Computed values

r2SCAN+rVV10 gives amorphous Nb19Ti12Ta6Te63 oxide (remark: a learned potential made the glass) a harmonic cV at 500 K of 0.468 J/(g K) and a harmonic cV at 600 K of 0.483 J/(g K).
r2SCAN+rVV10 predicts that a-As50Te50 (remark: a learned potential made the glass) has a harmonic cV at 100 K of 0.189 J/(g K), a harmonic cV at 150 K of 0.216 J/(g K), a harmonic cV at 200 K of 0.228 J/(g K), a harmonic cV at 250 K of 0.234 J/(g K), a harmonic cV at 300 K of 0.238 J/(g K) and a harmonic cV at 400 K of 0.241 J/(g K).
r2SCAN+rVV10 gives amorphous Sb31Ge23P7Se39 (remark: a learned potential made the glass) a harmonic cV at 500 K of 0.280 J/(g K) and a harmonic cV at 600 K of 0.282 J/(g K).
r2SCAN+rVV10 predicts that amorphous Al56Lu33Si11 oxynitride with 50% N (remark: a learned potential made the glass) has a harmonic cV at 500 K of 0.503 J/(g K) and a harmonic cV at 600 K of 0.527 J/(g K).